First-principles data

Hg5SSe2Te2 (Imm2)
functional: PET-OMAD-S+D3(BJ) (machine-learned potential)
energy of formation: -0.10 eV/atom

tetragonal KLaSn2O6 (P4/mmm, tetragonal)
functional: DFT (PBEsol)
volume: 13.4 Å³/atom

Bi3SbSe3Te3, two-dimensional (2D) nanosheet
functional: WC
ionization energy: 5.40 eV

Ge3SSeTe (Cm), +2.4% uniaxial strain along [001]
functional: DFT (PBE)
volume: 25.3 Å³/atom